* CaLaScCu6 (P6/mmm, no. 191): DFT-HSE06 calculated band gap 0.0 eV
* Ga5PSb4 (I-4, no. 82), pressure: 3 GPa: DFT-HSE06 calculated band gap 1.4 eV
* TaNbI6Br2 (C2, no. 5), -1.5% uniaxial strain parallel to [010]: MN12-SX calculated band gap 0.9 eV
* AuFeClBr3 (P1, no. 1): rev-vdW-DF2 calculated band gap 0.5 eV
* LiScTe2 (Pnnm, no. 58): M06-SX calculated band gap 1.4 eV
* Sc4In3N7 (I4/mmm, no. 139), 38% unlike-species pairs, I4/mmm ordering: vdW-DF-C09 calculated band gap 0.5 eV
* Ti2Pd2SiGe (P2_1/m, no. 11), pressure: 8 GPa: DFT-HSE06 calculated band gap 0.0 eV
* Sr2MgCl6 (C2/m, no. 12): GLLB-SC calculated band gap 8.0 eV
* Ag3SO4F (P-43m), -2.4% biaxial strain in the (001) plane: DFT-HSE06 calculated band gap 2.5 eV
* CaCu4In (F-43m, no. 216), pressure: 2 GPa: DFT-HSE06 calculated band gap 0.0 eV
* cesium uranate (I4/mmm, no. 139), under biaxial strain of +0.75% in the (001) plane: PBE0+SOC calculated band gap 3.8 eV
* silicon diphosphide (Pa-3, no. 205), keeping the GeP2 lattice: DFT-r2SCAN calculated band gap 0.0 eV [observed: unstrained SiP2 (phase not stated): band gap = 2.0 eV]